At the PBEsol+DMFT level, the Ni-Cu-In compound Ni2Cu3In5 (space group P3m1) shows a largest persistent d-electron local moment in the paramagnet of 0.090 μB, a max. d-shell μ_inst of 0.958 μB and a quasiparticle mass renormalization of 1.167.
According to PBEsol+DMFT, the Mn-Ni-Zn compound MnNiZn6 (space group I4/mmm) has a largest persistent d-electron local moment in the paramagnet of 2.220 μB and a max. d-shell μ_inst of 2.716 μB.
According to PBEsol+DMFT, VMnFeMg (space group P4/nmm) has a largest persistent d-electron local moment in the paramagnet of 2.673 μB and a max. d-shell μ_inst of 3.072 μB.
According to PBEsol+DMFT, the tantalum vanadium platinum antimonide Ta5VPtSb (space group Pmm2) has a largest persistent d-electron local moment in the paramagnet of 0.855 μB, a max. d-shell μ_inst of 2.028 μB and a quasiparticle mass renormalization of 1.289.
According to PBEsol+DMFT, MnFe4Co2Ni (space group I4/mmm) has a largest persistent d-electron local moment in the paramagnet of 2.313 μB and a max. d-shell μ_inst of 2.909 μB.
At the PBEsol+DMFT level, the lanthanum cobalt germanide LaCoGe (space group I4_1md) shows a largest persistent d-electron local moment in the paramagnet of 0.329 μB, a max. d-shell μ_inst of 1.488 μB and a quasiparticle mass renormalization of 1.439.
According to PBEsol+DMFT, CdTiSO6 (space group P-31c) has a largest persistent d-electron local moment in the paramagnet of 0.000 μB and a max. d-shell μ_inst of 1.147 μB.
According to PBEsol+DMFT, Pd4PtSe (space group C2/m) has a largest persistent d-electron local moment in the paramagnet of 0.043 μB, a max. d-shell μ_inst of 0.724 μB and a quasiparticle mass renormalization of 1.061.